Calculated properties

Task: estimate the r2SCAN+rVV10 result for Br$_{2}$HgSe$_{2}$Zn$_{2}$ (space group P$\bar{4}$m2).
Answer: density 5.74 g/cc, formation energy ΔE$_{cp}$ relative to the most competing phases 39 meV atom⁻¹ and cohesive energy E$_{c}$ 2.49 eV per atom

Task: estimate the DFT-r2SCAN result for Cu$_{3}$InPd$_{4}$ (space group P4/mmm).
Answer: density 10.69 g/cc, formation energy ΔE$_{cp}$ relative to the most competing phases 3 meV atom⁻¹, cohesive energy E$_{c}$ 4.11 eV per atom and total density of states (TDOS) at E$_{F}$ 0.25 per eV per atom

Q: What does DFT-r2SCAN give for Pb$_{3}$Pd$_{2}$ (space group P6$_{3}$/mmc)?
A: The density is 11.51 g/cc, the formation energy ΔE$_{cp}$ relative to the most competing phases is 11 meV atom⁻¹, the cohesive energy E$_{c}$ is 3.57 eV per atom and the total density of states (TDOS) at E$_{F}$ is 0.36 per eV per atom.

Task: estimate the DFT-r2SCAN result for AuSnY (space group P6$_{3}$mc) (spin-restricted).
Answer: density 9.51 g/cc, cohesive energy E$_{c}$ 4.51 eV per atom and total density of states (TDOS) at E$_{F}$ 0.12 per eV per atom

In experiments on BaCu2GeS4 (trigonal), the density is 4.32 g/cm³ (directly measured, not X-ray).
Task: estimate the DFT-r2SCAN result for BaCu$_{2}$GeS$_{4}$ (space group I$\bar{4}$2m).
Answer: density 4.50 g/cc, formation energy ΔE$_{cp}$ relative to the most competing phases 63 meV atom⁻¹ and cohesive energy E$_{c}$ 4.10 eV per atom

Q: What does DFT-r2SCAN give for antiperovskite Ba$_{3}$OSn?
A: The density is 5.55 g/cc, the formation energy ΔE$_{cp}$ relative to the most competing phases is -58 meV atom⁻¹, the cohesive energy E$_{c}$ is 4.07 eV per atom and the total density of states (TDOS) at E$_{F}$ is 0.02 per eV per atom.

Task: estimate the DFT-r2SCAN result for Be$_{3}$La$_{2}$Si$_{3}$Th (space group P6$_{3}$/mcm).
Answer: density 5.73 g/cc, formation energy ΔE$_{cp}$ relative to the most competing phases 8 meV atom⁻¹, cohesive energy E$_{c}$ 4.98 eV per atom and total density of states (TDOS) at E$_{F}$ 0.51 per eV per atom

Q: What does DFT-r2SCAN give for CdInRh$_{2}$ (space group Fm$\bar{3}$m)?
A: The density is 11.04 g/cc, the formation energy ΔE$_{cp}$ relative to the most competing phases is -11 meV atom⁻¹, the cohesive energy E$_{c}$ is 3.97 eV per atom and the total density of states (TDOS) at E$_{F}$ is 0.37 per eV per atom.

Q: What does DFT-r2SCAN give for AgTiO(AsO4) (space group Pna21)?
A: The density is 4.69 g/cc, the formation energy ΔE$_{cp}$ relative to the most competing phases is 11 meV atom⁻¹ and the cohesive energy E$_{c}$ is 4.95 eV per atom.

Task: estimate the DFT-r2SCAN result for HLiPt (space group P4/mmm).
Answer: density 11.61 g/cc, cohesive energy E$_{c}$ 3.68 eV per atom and total density of states (TDOS) at E$_{F}$ 0.203 per eV per atom

Q: What does DFT-r2SCAN give for Mo2TcAlSi5 (space group I4mm)?
A: The density is 6.31 g/cc, the formation energy ΔE$_{cp}$ relative to the most competing phases is 15 meV atom⁻¹, the cohesive energy E$_{c}$ is 5.46 eV per atom and the total density of states (TDOS) at E$_{F}$ is 0.07 per eV per atom.

Task: estimate the DFT-r2SCAN result for GaIr$_{2}$Li$_{5}$Si$_{2}$ (space group R$\bar{3}$m).
Answer: density 6.18 g/cc, formation energy ΔE$_{cp}$ relative to the most competing phases 38 meV atom⁻¹ and total density of states (TDOS) at E$_{F}$ 0.17 per eV per atom

Task: estimate the r2SCAN+rVV10 result for BaBrMgP (space group P3m1).
Answer: density 3.68 g/cc, formation energy ΔE$_{cp}$ relative to the most competing phases 176 meV atom⁻¹ and cohesive energy E$_{c}$ 3.76 eV per atom

Q: What does DFT-r2SCAN give for Ag$_{6}$BaClO$_{8}$ (space group Fm$\bar{3}$m)?
A: The density is 6.20 g/cc, the formation energy ΔE$_{cp}$ relative to the most competing phases is 74 meV atom⁻¹, the cohesive energy E$_{c}$ is 3.24 eV per atom and the total density of states (TDOS) at E$_{F}$ is 0.45 per eV per atom.

Task: estimate the r2SCAN+rVV10 result for InSiTe$_{3}$ (space group R$\bar{3}$).
Answer: density 5.58 g/cc, formation energy ΔE$_{cp}$ relative to the most competing phases -52 meV atom⁻¹ and cohesive energy E$_{c}$ 3.29 eV per atom

Q: What does DFT-PBE give for CuLiRh (space group P3m1)?
A: The density is 7.31 g/cc, the formation energy ΔE$_{cp}$ relative to the most competing phases is 54 meV atom⁻¹, the cohesive energy E$_{c}$ is 3.69 eV per atom and the total density of states (TDOS) at E$_{F}$ is 0.76 per eV per atom.

Q: What does DFT-r2SCAN give for Li3Ir (space group Fm-3m)?
A: The density is 6.80 g/cc, the formation energy ΔE$_{cp}$ relative to the most competing phases is 271 meV atom⁻¹, the cohesive energy E$_{c}$ is 2.89 eV per atom and the total density of states (TDOS) at E$_{F}$ is 0.16 per eV per atom.

In experiments on Hf2S (P63/mmc), the density is 11 g/cm³ (x-ray).
Q: What does HSE06+D3 give for Hf$_{2}$S (dihafnium sulfide) (space group P6$_{3}$/mmc)?
A: The density is 11.75 g/cc and the formation energy ΔE$_{cp}$ relative to the most competing phases is 137 meV atom⁻¹.

Task: estimate the r2SCAN+D4 result for CdGa2Ge2Te2Br2 (space group R-3m).
Answer: density 5.26 g/cc and formation energy ΔE$_{cp}$ relative to the most competing phases 2 meV atom⁻¹

Q: What does r2SCAN+rVV10 give for AlSiTe (space group R$\bar{3}$m)?
A: The density is 3.73 g/cc, the formation energy ΔE$_{cp}$ relative to the most competing phases is 1 meV atom⁻¹ and the cohesive energy E$_{c}$ is 3.98 eV per atom.

Q: What does DFT-r2SCAN give for NaYO2 (space group R-3m)?
A: The density is 4.34 g/cc, the formation energy ΔE$_{cp}$ relative to the most competing phases is 10 meV atom⁻¹ and the cohesive energy E$_{c}$ is 5.76 eV per atom.

Task: estimate the DFT-r2SCAN result for Ba$_{2}$Nb$_{3}$O$_{12}$Sb (space group P1).
Answer: density 5.76 g/cc and cohesive energy E$_{c}$ 6.17 eV per atom

Experiment gives GaPO4 (trigonal, P3121) a density of 3.567 g/cm³.
Q: What does DFT-r2SCAN give for GaPO$_{4}$ (gallium phosphate) (space group I$\bar{4}$)?
A: The density is 3.07 g/cc, the formation energy ΔE$_{cp}$ relative to the most competing phases is 7 meV atom⁻¹ and the cohesive energy E$_{c}$ is 5.24 eV per atom.

Task: estimate the r2SCAN+D4 result for Lu2OSI2 (space group P21/m).
Answer: density 6.24 g/cc and formation energy ΔE$_{cp}$ relative to the most competing phases 67 meV atom⁻¹